Calculated properties

Within r2SCAN, Ti3MoGa2 (space group Cmmm) is found to have a lattice parameter a of 4.290 Å, a lattice parameter b of 12.94 Å, a length of lattice vector c of 3.370 Å, a mass density of 6.728 g/cm3 and an average nearest-neighbor distance of 2.688 Å. Within SCAN, Pt₆Zr₂B (space group #225) is found to have a D(E) averaged from about 0.2 eV below to about 0.2 eV above E_F of 0.995 states/eV per atom. TlRb₄H₅ (space group #166) was studied in TPSS (remark: doubtful: it includes the strain energy of another functional's geometry), where its formation enthalpy equals -0.04 eV/atom. In2AlTeSe2 (space group Cm) was studied in r²SCAN+D3(BJ), where its hole eff. mass (directional harmonic avg.) equals 0.301 mₑ. Ni₁₂Pt₃Fe (space group #123) (keeping the FeCo₃Ni₁₂ lattice) was studied in PBEsol, where its D(E) averaged from about 0.4 eV below to about 0.4 eV above E_F equals 1.323 states/eV per atom, its spin polarisation of the electronic states near the Fermi level equals -37.27 % and its largest on-site spin moment equals 2.677 μB. Within r²SCAN+rVV10, Mo2VSe2Te4 (space group P3m1) (-1% biaxial strain in the (0001) plane) is found to have a relative change in the (0001) interplanar spacing of 0.445 %. Within SevenNet-l3i5 (machine-learned potential), TaLi₂O₃ (space group #12) (Imm2 ordered phase) is found to have a V/N of 9.4 Å³/atom. Al₂S₃ (space group #8) (keeping the Ga₂S₃ lattice) was studied in GLLB-SC, where its theoretical E_g (direct) equals 3.837 eV. In the lab, unstrained Al2S3 (P61) shows a band gap of 4.1 eV.